DFT results

With LAK on r2SCAN geometries, we obtain for an O atom (of a hydroxyl; neighbours Ga at 1.93 Å (which has 4 O), In at 2.22 Å (5 O); H at 0.974 Å; 0.97 Å from the defect) at interstitial H (charge -1; as a hydroxyl; nearest metals In at 2.6 Å, Ga at 2.6 Å, Ga at 3.1 Å, In at 3.3 Å and Ga at 3.4 Å) in reduced-density amorphous InGaZnO4 (ρ = 5.53 g cm⁻³) (remark: such values missed their lab check; a learned potential made the glass; metals trap two of the electrons, and in HSE06 such forms are almost never as stable as charge +1; the sign means little, as η is near 1) a quadrupole coupling C_Q of ¹⁷O of 6.73 MHz and a field-gradient asymmetry η of 0.91.

Calculations on an O atom (bonded to 1 Ga and 3 Zn at 1.87 to 2.08 Å) in amorphous Ga-Zn mixed oxide with a molar Ga-to-Zn ratio of 1:5 (defect-free, quenched sample 1) with HSE06 on r2SCAN geometries (remark: such values missed their lab check; a learned potential made the glass) yield a quadrupole coupling C_Q of ¹⁷O of -3.18 MHz.

Calculations on an O atom (bonded to 2 In, 1 Ga and 1 Zn at 1.85 to 2.65 Å) in amorphous In-Ga-Zn oxide (In:Ga:Zn = 2:1:1) (defect-free, quenched sample 6) with LAK on r2SCAN geometries (remark: such values missed their lab check; a learned potential made the glass) yield a quadrupole coupling C_Q of ¹⁷O of 3.41 MHz.

Calculations on an O atom (neighbours Ga at 1.89 Å (which has 4 O), Zn at 2.02 Å (4 O), In at 2.24 Å (6 O), In at 2.35 Å (5 O); 3.54 Å from the defect) at an O vacancy holding one H (charge +1; as H on metal; the missing O was bonded to 3 In and 1 Zn; nearest metals Zn at 1.6 Å, In at 2.1 Å, In at 2.6 Å, Zn at 3.0 Å and In at 3.0 Å) in amorphous multicomponent oxide with In, Ga and Zn cations in a mole ratio of 5:1:3 with LAK on r2SCAN geometries (remark: such values missed their lab check; a learned potential made the glass; the sign means little, as η is near 1) yield a quadrupole coupling C_Q of ¹⁷O of 1.24 MHz and a field-gradient asymmetry η of 0.61.

Calculations on an O atom (bonded to 2 In, 1 Ga and 1 Zn; 3.31 Å from the defect) at an O vacancy (charge 0; the missing O was bonded to 1 In and 2 Ga; nearest metals Ga at 1.6 Å, Ga at 1.6 Å, In at 2.7 Å, Ga at 3.2 Å and Zn at 3.3 Å) in amorphous multicomponent oxide with In, Ga and Zn cations in a mole ratio of 2:1:2 with r2SCAN (remark: such values missed their lab check; a learned potential made the glass) yield a quadrupole coupling C_Q of ¹⁷O of -2.88 MHz and a field-gradient asymmetry η of 0.38.

Calculations on an O atom (bonded to 1 In and 3 Zn; 3.91 Å from the defect) at an O vacancy (charge +2; the missing O was bonded to 2 In and 2 Zn; nearest metals In at 2.2 Å, Zn at 2.3 Å, Zn at 2.4 Å, In at 2.5 Å and In at 3.4 Å) in amorphous multicomponent oxide with In, Ga and Zn cations in a mole ratio of 4:2:3 with LAK on r2SCAN geometries (remark: such values missed their lab check; a learned potential made the glass) yield a quadrupole coupling C_Q of ¹⁷O of -3.09 MHz.

With HSE06 on r2SCAN geometries, we obtain for an O atom (bonded to 2 In and 2 Zn; 3.15 Å from the defect) at an O vacancy (charge +2; the missing O was bonded to 3 In and 1 Zn; nearest metals Zn at 2.1 Å, In at 2.4 Å, In at 2.6 Å, In at 2.7 Å and Zn at 2.8 Å) in amorphous In-Zn oxide (In:Zn = 1:1) (remark: such values missed their lab check; a learned potential made the glass) a quadrupole coupling C_Q of ¹⁷O of -2.08 MHz.

Calculations on an O atom (bonded to 2 Ga and 1 Zn; 3.10 Å from the defect) at an O vacancy holding one H (charge -1; as H on metal; the missing O was bonded to 4 Zn; nearest metals Zn at 1.6 Å, Zn at 1.8 Å, Zn at 1.9 Å, Zn at 2.1 Å and Zn at 2.9 Å) in amorphous Ga-Zn mixed oxide with a molar Ga-to-Zn ratio of 1:2 with HSE06 on r2SCAN geometries (remark: such values missed their lab check; a learned potential made the glass; it may ionize in a larger cell; metals trap two of the electrons, and in HSE06 such forms are almost never as stable as charge +1) yield a quadrupole coupling C_Q of ¹⁷O of 4.44 MHz.